DFT results

Task: estimate the PBE+D3 result for tetragonal Rb6BiAs in P4/mmm, no. 123 (at 6 GPa).
Answer: average electron effective mass 0.16 m_0

Q: What does optB86b-vdW+U give for rhombohedral ordered CdS0.5Se0.5 in R3m, no. 160?
A: The average electron effective mass is 0.07 m_0.

Task: estimate the GGA-PBEsol result for orthorhombic PbBiFeTiO6 in Imm2, no. 44 (+3% biaxial strain in the (001) plane, other dimensions held).
Answer: average electron effective mass 1.72 m_0

Task: estimate the GGA-PBEsol result for In3AlB2N6 in Cm (at 10 GPa).
Answer: average electron effective mass 0.25 m_0